When the MnP-type RhSi(011) slab with one Br-for-Si substitution 1.4 Å from its Si-terminated surface (b < a < c setting) is calculated with rev-vdW-DF2 (remark: metastable, as the impurity lies over 1 eV lower away from the site), the height of Br above the clean surface's top atoms is -1.26 Å, the displacement of Br from the lattice site is 0.23 Å, the distance from Br to the nearest Rh is 2.48 Å, the distance from Br to the nearest Si is 2.79 Å, the Bader charge of Br is -0.23 e and the largest displacement of a host atom is 0.39 Å.

We ran DFT-LDA on the polar Pca2₁ phase of HfO₂ with 3.12 cat.% Pb and compensating vacancies on 1.56% of O sites (0 GPa, Hf₃₁PbO₆₃ quasirandom supercell, single configuration) (remark: not checked against measurements) and found that its Hill bulk modulus is 221 GPa and its Hill shear modulus is 113 GPa.

When the Sc–Zn pair (neutral atoms, isolated) (most stable electronic state found, plus sign indicates excess positive charge on the Zn side) is calculated with scalar-relativistic r2SCAN, the dipole moment (1.8 Å apart) is -1.20 D, the dipole moment (2 Å apart) is -1.15 D, the dipole moment (2.2 Å apart) is -1.25 D, the dipole moment (2.4 Å apart) is -1.41 D and the dipole moment (2.6 Å apart) is -1.54 D.

When B on the Si site at the (101) twin boundary in MnP-type NiSi (number of solute atoms per unit GB area = 0.99 nm⁻²) is calculated with r2SCAN meta-GGA (remark: a lower structure may exist), the shortest B-Ni distance is 2.07 Å, the shortest B-Si distance is 2.54 Å, the Bader charge of the B solute is -0.19 e and the expansion normal to the boundary, relative to the clean one is -0.05 Å.

When cyclo[C(CH₂CH₃)CH₂CH₂CH₂CHCH]_ads → cyclo[C(CH₂CH₃)CH₂CH₂CHCHCH]_ads + H_ads at the ruthenium (101̄1) surface is calculated with harmonic transition-state theory on optB88-vdW//rev-vdW-DF2 (remark: the same calculation in rev-vdW-DF2 missed its lab check on barriers), the log10 of the forward rate constant in s⁻¹ (200 °C) is 12.4, the log10 of the forward rate constant in s⁻¹ (300 °C) is 12.5, the log10 of the forward rate constant in s⁻¹ (400 °C) is 12.6 and the log10 of the backward rate constant in s⁻¹ (300 °C, per site at unit coverages) is 6.9.

When the aqueous cleavage of the Si-N bond of Si(NH2)2-NH in the ring Si(NH2)2NH(SiH2NH)2 (a cluster model of silicon nitride) by HF with H3O⁺ (3 more waters included explicitly, 1 mol dm⁻³ etchant with its components already associated, proceeds associatively, not by the lowest path found) is calculated with LC-ωPBE-D3(BJ)/SMD//B3LYP-D4 (remark: this method missed its lab check; ωB97M-V's Si-N barriers are far below those from measured etch rates), the Gibbs energy barrier at 25 °C (largest rise from the reactants or any minimum reached first) is 36.7 kJ/mol.

When the reaction Hf(NH3)2* + 4 F* → Hf vacancy + HfF4(NH3)2(g) at a top Hf atom (originally bonded to already come out onto the surface, 6.3 Å from its site, and has 6 F) on F-covered monoclinic HfO₂(1̄11), 18.3 F atoms/nm² (restructured surface, 1.31 nm² supercell) is calculated with rev-vdW-DF2//r2SCAN+rVV10 (remark: not checked against measurements; the surface has many rebuilt forms, and lower ones may exist; the surface is metastable, as it has a lower form), the desorption energy of the etch product is 3.19 eV.

When Si at the Ir(111)/α-quartz SiO₂(0001) coincidence interface with O-terminated SiO₂ (solute coverage 1 atom per 0.83 nm², 13:4 coincidence cell, 13.9° rotation, SiO₂ strained -0.4% and -0.4%) is calculated with DFT (PBEsol) (remark: the same calculation in r2SCAN missed its lab check; an idealized interface, with no sites tried inside the SiO2; the partner has distorted; a lower, rearranged form isn't counted; the fracture surfaces are metastable; the bare oxygen-rich face may have a lower form), the Rice-Wang change in the work of separation per solute atom (negative if embrittling) (solute on the Ir fracture surface) is 1.97 eV.

When an In atom (neighbours O at 2.08, 2.11, 2.12, 2.13 and 2.19 Å; nearest metal Ga at 3.07 Å; 4.79 Å from the defect) at an O vacancy (charge +1; the missing O was bonded to 2 In and 1 Ga; nearest metals Ga at 1.6 Å, In at 2.0 Å, Zn at 3.2 Å, Zn at 3.3 Å and In at 3.3 Å) in amorphous InGaZnO_x (In/Ga/Zn molar ratio 5/1/6) is calculated with LAK on r2SCAN geometries (remark: a learned potential made the glass; this form is never the stable one in HSE06), the net s spin on the atom (in its PAW sphere) is 0.001 electrons, the net p spin on the atom (in its PAW sphere) is 0.001 electrons and the net d spin on the atom (in its PAW sphere) is 0.001 electrons.

When the reaction O-H* + SiH2I2 → O-SiHI2* + H2 on amorphous SiO₂ surface with an OH density of 4.1 nm⁻² (supercell area of 1.45 nm²) is calculated with HSE06-D3(BJ)//r2SCAN+rVV10 (remark: not checked against measurements; one patch of a glass that a learned potential made; the slab has a lower form), the reaction energy (from the separated reactants to the adsorbed products) is -1.18 eV, the reaction energy (from the separated reactants to the separated products) is -1.12 eV and the desorption energy of the gaseous product is 0.06 eV.

We ran r2SCAN meta-GGA on Cl at the coincidence interface of Rh(111) with O-terminated α-quartz SiO2(0001) (substituting for Rh 0.3 Å from the interface plane, one solute atom per 0.81 nm², matched at 13:4 surface cells, rotated by 13.9°, SiO2 strained by -1.5% and -1.5%) (remark: not checked against measurements; an idealized interface, with no sites tried inside the SiO2; a lower, rearranged form isn't counted; the solute relaxes over 1 Å off that site) and found that its segregation energy from a substitutional site in bulk Rh (negative if bound) is -2.56 eV.

When the gas-phase ion-pair formation e⁻ + GaMe2(tBu) → GaMe(tBu)⁺ + CH3⁻ + e⁻ is calculated with B2GP-PLYP-D3(BJ)//ωB97X-D3(BJ) (remark: not checked against measurements), the thermochemical threshold energy at 0 K is 8.87 eV.

When the reaction [C5H7O2]* + MoCl5 → Cl* + [C5H7O2]MoCl4* at a full inhibitor layer of acetylacetone (enol) (bound by Hacac + OH* → C5H7O2* + H2O; 3.3 per nm²), less one molecule per cell, on amorphous HfO2 with 6.7 OH per nm² (1.19 nm² cell) is calculated with optB88-vdW//r2SCAN+rVV10 (remark: not checked against measurements; one patch of a glass that a learned potential made), the reaction energy (from the separated reactants to the adsorbed products) is -0.38 eV.

When the gas-phase reaction TaCl4(hfac) → TaCl4 + hfac (hfac: hexafluoroacetylacetonato) is calculated with PBE0-D3(BJ), the Ta-O distance to the leaving ligand in the reactant is 2.097 Å, the total Wiberg-Mayer bond order to the leaving ligand is 0.95, the Bader charge on the leaving ligand in the reactant is -0.65 e and the electronic dissociation energy to unrelaxed fragments is 515 kJ/mol.

We ran ωB97M-V/C-PCM//B3LYP-D4 on the process CH₃C(O)OOH + GeF₃(SiH₃) → CH₃COOH + GeF₃(OSiH₃) in the aqueous phase (solutes in molecular (undissociated) form, 1 M in pure water, implicit solvation only) (remark: checked against only a few measurements) and found that its Gibbs energy of reaction at 25 °C is -403.0 kJ/mol.

When the reaction OctPO3H2 → C8H18O3P* + H* (by O-H scission; OctPO3H2 = octylphosphonic acid) on amorphous Al₂O₃ surface with an OH density of 7.2 nm⁻² (supercell area of 2.22 nm²) is calculated with rev-vdW-DF2//r2SCAN+rVV10 (remark: r2SCAN+rVV10 missed its lab check on barriers; includes a surface proton's move; one patch of a glass that a learned potential made; other bonds change too; the slab has a lower form), the activation barrier (from the adsorbed state) is 0.69 eV.

We ran LAK on r2SCAN geometries on an O atom (neighbours Ga at 1.85 Å (which has 4 O), Ga at 1.87 Å (3 O), In at 2.14 Å (6 O); 2.6 Å from the defect) at an O vacancy (charge +1; the missing O was bonded to 3 Ga; nearest metals Ga at 1.5 Å, Ga at 2.4 Å, Ga at 2.7 Å, Ga at 2.8 Å and Ga at 3.1 Å) in amorphous ternary oxide containing indium and gallium in a mole ratio of 1 to 5 (remark: not checked against measurements; a learned potential made the glass; it may ionize in a larger cell; this form is never the stable one in HSE06) and found that its isotropic ¹⁷O hyperfine coupling is -120 MHz, its principal ¹⁷O hyperfine value (smallest in size) is -110 MHz, its principal ¹⁷O hyperfine value (middle in size) is -110 MHz and its principal ¹⁷O hyperfine value (largest in size) is -139 MHz.

We ran LAK on r2SCAN geometries on a Zn atom (bonded to 4 O; 3.15 Å from the defect) at an O vacancy (charge 0; the missing O was bonded to 4 In; nearest metals In at 1.9 Å, In at 2.2 Å, In at 2.6 Å, In at 2.7 Å and Zn at 3.2 Å) in amorphous InGaZnO_x (In/Ga/Zn molar ratio 2/1/1) (remark: such values missed their lab check; a learned potential made the glass; the sign means little, as η is near 1) and found that its quadrupole coupling C_Q of ⁶⁷Zn is 27.8 MHz.

When the Si(NHSiH₃)₂(NH₂)-NHSiH₃ + H₃O⁺ acid hydrolysis reaction in water (Si–N cleavage, silicon nitride cluster model) (microsolvated by 3 extra waters, 1 mol/L etchant, associative route) is calculated with ωB97M-V/SMD//B3LYP-D4 (remark: this method missed its lab check; in ωB97M-V/SMD it lies below a neighboring minimum, so is no barrier from that side), the Gibbs energy of the second transition state relative to the separated reactants (H transfer, 25 °C) is 12.6 kJ/mol.

When the reaction SiH3(g) + Cl* → SiH3Cl(g) (abstraction by a radical) at a surface Ge atom on Ge(111)-Cl surface (surface supercell of 1.25 nm²) is calculated with transition-state theory on HSE06-D3(BJ)//r2SCAN+rVV10 with a ωB97M-V cluster correction (remark: r2SCAN+rVV10 missed its lab check on barriers), the log10 of the rate of crossing the barrier in s⁻¹ (from the gas at 1 Torr, per free site, 300 °C) is 3.2, the log10 of the rate of crossing the barrier in s⁻¹ (from the gas at 1 Torr, per free site, 400 °C) is 3.4, the log10 of the rate of crossing the barrier in s⁻¹ (from the gas at 1 Torr, per free site, 500 °C) is 3.6 and the log10 of the rate constant of crossing the barrier in s⁻¹ (from the adsorbed state, 300 °C) is 10.6.

We ran LAK on r2SCAN geometries on an O atom (bonded to 2 In and 2 Zn; 3.17 Å from the defect) at an O vacancy (charge 0; the missing O was bonded to 1 In, 1 Ga and 1 Zn; nearest metals Ga at 1.4 Å, In at 1.8 Å, Zn at 2.4 Å, Zn at 3.2 Å and Zn at 3.3 Å) in amorphous InGaZnO_x (In/Ga/Zn molar ratio 1/1/2) (remark: such values missed their lab check; a learned potential made the glass) and found that its quadrupole coupling C_Q of ¹⁷O is 2.15 MHz.

We ran PBEsol (partly with r2SCAN force constants) + T-matrix and Boltzmann transport on a Li dopant on a Zn site in rhombohedral Ga1 In1 O4 Zn1 [No. 160] (ordered structure, charge state -1, phonon-carrier scattering neglected, defect concentration 1×10²⁰ cm⁻³, directionally averaged) (remark: the same calculation in r2SCAN missed its lab check on dopants that give free carriers; the defect's scattering is probably a little low; the real, disordered material conducts heat much less well; probably a little high, from the phonon mesh) and found that its reduction of the lattice thermal conductivity at 300 K is 9.8 % and its added thermal resistivity at 300 K is 4.7 m K/kW.

When a C dopant on a Se site in cristobalite-like GeSe₂ [No. 122] is calculated with HSE06 hybrid DFT (remark: the host's gap may be too narrow), the transition level above valence band (0/-1) is 0.67 eV, the transition level below conduction band (0/-1) is 1.81 eV, the transition level above valence band (-1/-2) is 1.62 eV and the transition level below conduction band (-1/-2) is 0.87 eV.

We ran RPBE at r2SCAN's lattice on a N dopant on a P site in ZB InP (charge 0, Td symmetry, local vibrational mode: the only one, 3-fold degenerate) and found that its harmonic wavenumber (64-site cell, one k-point) is 431 cm-1.

We ran HSE06 on r2SCAN geometries on a Zn atom (bonded to 4 O; 3.03 Å from the defect) at an O vacancy (charge +2; the missing O was bonded to 2 Ga and 2 Zn; nearest metals Ga at 1.8 Å, Zn at 2.3 Å, Zn at 2.6 Å, Ga at 2.6 Å and Zn at 3.0 Å) in amorphous ternary oxide containing gallium and zinc in a mole ratio of 2 to 1 (remark: such values missed their lab check; a learned potential made the glass; includes a lasting rearrangement of the glass) and found that its quadrupole coupling C_Q of ⁶⁷Zn is -21.7 MHz.

We ran r2SCAN meta-GGA on Pca2₁ ZrO₂ with In on 3.12% and Nb on 3.12% of the cation sites (0 GPa, Zr₃₀InNbO₆₄ quasirandom supercell, single configuration) and found that its mean static permittivity (at fixed strain) is 26.3, its static permittivity along the long axis a (at fixed strain) is 22.1, its static permittivity along b (at fixed strain) is 28.5 and its static permittivity along the polar axis c (at fixed strain) is 28.2.

We ran harmonic transition-state theory on optB88-vdW//rev-vdW-DF2 on Al(CH₃)₂Br* dissociation into Al(CH₃)Br* and CH₃* on the Al/Sc-terminated Al₃Sc(111) surface (remark: the same calculation in rev-vdW-DF2 missed its lab check on barriers) and found that its log10 of the forward rate constant in s⁻¹ (200 °C) is 7.2, its log10 of the forward rate constant in s⁻¹ (300 °C) is 8.1, its log10 of the forward rate constant in s⁻¹ (400 °C) is 8.7, its log10 of the backward rate constant in s⁻¹ (300 °C, per site at unit coverages) is 7.4 and its log10 of the reaction probability per collision from the gas (300 °C) is 0.0.

We ran binary-encounter-Bethe (BEB) theory on Hartree-Fock orbitals with an ωB97M-V threshold on gaseous Rh(MeCp) (name: (methylcyclopentadienyl)rhodium) (remark: not checked against measurements; Hartree-Fock's electronic state may differ from DFT's) and found that its peak total electron-impact ionization cross section is 20.1 Å² and its electron energy at the peak of the ionization cross section is 73 eV.

When a W interstitial defect in YAG (Y₃Al₅O₁₂) [No. 230] is calculated with HSE06 hybrid DFT (remark: a lower state may be missing; a further charge may be stable; this method missed its lab check), the highest stable charge is 6 e and the lowest stable charge is 0.00 e.

When SiCl₂CH₂CHCH₂(ads) → CH₂CHCH₂(ads) + SiCl₂(ads) on CoSi₂(111) with Si termination is calculated with rev-vdW-DF2, the C-Si distance in the transition state (breaking bond) is 2.71 Å, the magnitude of the transition state's imaginary frequency (rigid slab) is 139 cm-1, the net Bader charge on the adsorbate in the transition state is -0.43 e and the zero-point correction to the forward barrier is -0.01 eV.

We ran B3LYP-D4/C-PCM on the intermediate in the aqueous oxidation of the Si-H bond of SiF3-H by HO2⁻ (3 further explicit waters, etchant at 1 mol/L, multistep oxidation; at this point: adduct) and found that its Si-H distance (bond to the leaving group) is 1.482 Å, its Si-O distance (new bond) is 1.769 Å and its angle between the new bond and the bond to the leaving group is 83 degrees.

When an unsupported (100) film with a thickness of 1.76 nm, made of cubic Pt [No. 225] (number of atomic layers: 9, T: 300 K, transport axis: [001]) is calculated with PBEsol + non-self-consistent spin-orbit coupling (remark: not checked against measurements), the ballistic conductance per width is 30.5 G₀/nm, the ballistic conductance per cross-sectional area is 1.34 ×10¹⁵ S/m², the ratio to the bulk's ballistic conductance per area is 0.762 and the ratio to the bulk's conductivity (at the same constant relaxation time) is 0.561.